First-principles data

rhombohedral Sr2Ti7O16 (R-3, #148), Sr vacancy (V_Sr) diffusion, ion charge: 2, path: the easiest by r2SCAN on a learned potential's paths => diffusion energy barrier 1.28 eV
orthorhombic WPt6Cu5 (Cmmm, #65), neutral Cu vacancy, copper-rich environment, lattice site 2d at (x, y, z) = (0, 0, 0.5) by DFT (r2SCAN) => unrelaxed E_form 0.95 eV, net moment change 0.0 Bohr magnetons
monoclinic Sr2Zr3O8 (C2/m, #12), Pr replacing Sr by r2SCAN with HSE06 band edges (remark: further charges may be stable) => zero-phonon transition energy for hole capture by the q = 0 defect 4.87 eV, dFC (hole capture, initial charge state 0) 0.96 eV, avg. phonon energy (h⁺ capture at q = 0) 64 meV, lower bound on the Huang–Rhys factor S for hole capture in charge state 0 15.0, classical activation energy for non-radiative capture of a hole by the defect with charge 0 4.00 eV, photoluminescence peak energy for radiative recombination of a valence-band hole with the defect in charge state 0 3.91 eV
tetragonal Ti2Ag (I4/mmm, #139), isolated Pd solute atom by DFT (r2SCAN) (remark: it replaces Ag; with a chemical potential of -0.13 eV for the replaced atom) => enthalpy of dissolution of the solute from its elemental form -1.25 eV
GaP, W interstitial migration, net charge 0 by DFT (r2SCAN) (remark: If the spin changes on the way, to 2 unpaired electrons, the barrier in r2SCAN in the smaller cell could be as low as 2.00 eV; If the spin changes on the way, to 4 unpaired electrons, the barrier in r2SCAN could be as low as 1.76 eV; If the spin changes on the way, to 4 unpaired electrons, the barrier in HSE06 could be as low as 1.84 eV) => activation energy for 3D migration 2.24 eV
Nb2NiS6 (C2/m) by r2SCAN+rVV10 => energy per unit area required to peel a layer from the bulk 21.9 meV/Å^2, E_exf 71 meV atom⁻¹, Fermi-level DOS of the isolated layer 0.17 per eV per atom, valence–conduction band overlap in the monolayer 0.44 eV, work function W of the 2D sheet 5.82 eV
Mg2Si2AsP3 (C2), O on As's site by r2SCAN with HSE06 band edges => (+/0) thermodynamic transition level above the valence band edge 0.98 eV, (+/0) thermodynamic transition level below the conduction band edge 0.95 eV, (0/−) thermodynamic transition level above the valence band edge 1.44 eV, (0/−) thermodynamic transition level below the conduction band edge 0.49 eV
LiYbSb (Pnma), dilute Al solute by DFT (r2SCAN) (remark: it replaces Sb; with a chemical potential of -3.17 eV for the replaced atom) => enthalpy of dissolution of the solute from its elemental form -0.47 eV
orthorhombic Nb2Pd3S8 (Pbam, #55), (110) slab, outermost layer Pd, subsurface S, S and Nb by DFT (r2SCAN) => E_surf 0.18 J/m²
alpha-Ta2C (P-3m1), dilute Rh solute by DFT (r2SCAN) (remark: it replaces Ta; with a chemical potential of -0.64 eV for the replaced atom) => enthalpy of dissolution of the solute from its elemental form 1.33 eV
MoAl5 (P6322), (0001) surface, ending in MoAl2 over 3 Al and, on the other side, ending in 3 Al over MoAl2 by DFT (r2SCAN) => mean surface energy γ 1.68 J/m², directionally averaged mean tensile surface stress f 3.5 N/m
tetragonal Sc4TiN4 (I4/m, #87), (101) slab, outermost layer Sc, subsurface N, Sc and N by DFT (r2SCAN) => surface relaxation Δz of the outer Sc atoms (relative to the slab center, outward positive) -0.11 Å
hexagonal Cr2GaC (P63/mmc, #194), isolated Rh solute atom by DFT (r2SCAN) (remark: it replaces Ga; with a chemical potential of -0.42 eV for the replaced atom) => enthalpy of dissolution of the solute from its elemental form -0.14 eV
tetragonal Mg2SnGeP4 (I-4, #82), P vacancy by hybrid DFT (HSE06) (remark: further charges may be stable) => (3+/+) thermodynamic transition level above the valence band edge 0.04 eV, (3+/+) thermodynamic transition level below the conduction band edge 2.23 eV, (+/0) thermodynamic transition level above the valence band edge 0.93 eV, (+/0) thermodynamic transition level below the conduction band edge 1.34 eV, (0/−) thermodynamic transition level above the valence band edge 1.22 eV, (0/−) thermodynamic transition level below the conduction band edge 1.06 eV
antifluorite K2Te, Te interstitial, in the growth regime where the defect forms most readily by r2SCAN+rVV10 with HSE06 band edges (remark: further charges may be stable) => defect formation energy at the valence band maximum (q = +3) 1.01 eV, defect formation energy at the valence band maximum (q = +2) 0.38 eV, defect formation energy at the valence band maximum (q = +1) 0.90 eV, defect formation energy at the valence band maximum (q = 0) 1.28 eV, defect formation energy at the valence band maximum (q = -1) 3.15 eV, defect formation energy at the valence band maximum (q = -2) 5.39 eV
bixbyite Sc2O3, Si-vacancy pair (Si_Sc–V_Sc) by PBE0 (remark: the host may rearrange around Si_Sc–v_Sc(+2); the host may rearrange around v_Sc(+1)) => binding energy of the complex ((Si_Sc-V_Sc)²⁺ formed from Si_Sc⁺ + V_Sc⁺, positive = bound) 0.99 eV
trigonal Y2GeCl2 (P-3m1, #164) by r2SCAN+rVV10 => calculated single-layer band gap 0.34 eV, calculated minimum vertical band gap of the free-standing layer 0.80 eV
orthorhombic Ba2BN2F (Pnma, #62), B vacancy by hybrid DFT (HSE06) => (0/−) thermodynamic transition level above the valence band edge 2.68 eV, (0/−) thermodynamic transition level below the conduction band edge 1.01 eV, (−/2−) thermodynamic transition level above the valence band edge 3.59 eV, (−/2−) thermodynamic transition level below the conduction band edge 0.11 eV, (2−/3−) thermodynamic transition level above the valence band edge 3.67 eV, (2−/3−) thermodynamic transition level below the conduction band edge 0.02 eV
orthorhombic Cd2BeO3 (Cmc21, #36), Li replacing Be by hybrid DFT (HSE06) => (+/−) thermodynamic transition level above the valence band edge 0.66 eV, (+/−) thermodynamic transition level below the conduction band edge 1.49 eV
monoclinic Fe8Al2Si (C2/m, #12), (010) slab, outermost layer Fe8Al2Si, subsurface Fe8Al2Si by DFT (r2SCAN) => surface relaxation Δz of the outer Al atoms (relative to the slab center, outward positive) 0.08 Å, surface relaxation Δz of the outer Si atoms (relative to the slab center, outward positive) -0.10 Å
monoclinic ZrSi2O6 (C2/c, #15), Si vacancy, in the growth regime where the defect forms most readily by r2SCAN with HSE06 band edges (remark: further charges may be stable) => defect formation energy at the valence band maximum (q = -2) 12.41 eV, defect formation energy at the valence band maximum (q = -3) 17.03 eV, defect formation energy at the valence band maximum (q = -4) 21.50 eV
orthorhombic NaNpO2(CO3) (Pmn21, #31), (110) slab, outermost layer O, subsurface half a layer of Np2O4, C, O and O by DFT (r2SCAN) => calculated Eg,surf 1.62 eV
tetragonal Y2Ni3PdGa4 (P-4m2, #115), (001) slab, outermost layer Y, subsurface Ni by DFT (r2SCAN) => work function φ 2.70 eV
Ta4VMn5 (P4/mmm), (100) surface, ending in Ta4V over 5 Mn and, on the other side, ending in 5 Mn over Ta4V by DFT (r2SCAN) => mean surface energy γ 2.57 J/m², directionally averaged mean tensile surface stress f 2.7 N/m